## 4H-carborundum, pair made of vanadium replacing Si and interstitial C, 4H polytype, charge +2, spin 1/2, on the quasi-cubic site of Si, about Cs symmetry, nucleus: C with 1 C at 1.46 Å, 3 Si at 1.91 to 2.17 Å and 1 V at 2.13 Å, 2.13 Å from the atom with the most spin
HSE06 results
smallest-magnitude principal component of the carbon-13 HFC tensor: 4.30 MHz
intermediate-magnitude principal value of the ¹³C hyperfine tensor: -15.5 MHz
largest-magnitude principal value of the ¹³C hyperfine tensor: -17.2 MHz
core-polarization contribution to the ¹³C isotropic hyperfine coupling constant: -5.89 MHz

## C (Fd-3m), Al on C's site next to S on C's site, charge 0, spin 1/2, about Cs symmetry, nucleus: C with 4 C at 1.53 to 1.55 Å, 3.02 Å from the atom with the most spin, mean of 2 alike
HSE06 results
smallest-magnitude principal component of the carbon-13 HFC tensor: 13.6 MHz
intermediate-magnitude principal value of the ¹³C hyperfine tensor: 13.7 MHz
largest-magnitude principal value of the ¹³C hyperfine tensor: 15.6 MHz
core-polarization contribution to the ¹³C isotropic hyperfine coupling constant: 0.11 MHz